Calculations on monoclinic N2O4 (space group P2_1/c) with r2SCAN+D4 yield an energy of formation of -0.21 eV per atom. With r2SCAN+rVV10, we obtain for B2O9Si3 (space group C2) a net moment of 0.00 μB per atom. With GGA-PBE, we obtain for CaPt3 (space group Pm-3m) a net moment of 0.00 μB per atom. Calculations on BaIn2O8W2 (space group R-3m) with HSE06 yield a theoretical band gap of 1.79 eV. Calculations on ordered NaAsSe0.5S1.5 (space group P1) with an optimally tuned hybrid (PBE-based) yield a tuned share of exact exchange at short range of 37.5 % and a spread of the Wannier function that it's tuned on of 2.21 Å². Calculations on ZrCu3Hg5 (space group I4mm) with r2SCAN+rVV10 yield a density of 13.48 g/cm³, a cohesive energy of 2.42 eV/atom and a states at Fermi level of 0.351 per eV per atom. Calculations on AlRhO3 (space group P63/mmc) with r²SCAN (remark: without LO-TO splitting) yield a top optical phonon of 718 cm⁻¹. With r2SCAN, from the optical spectrum, we obtain for κ-AlCCo3 (space group Pm-3m) a plasma energy of the free electrons of 3.82 eV.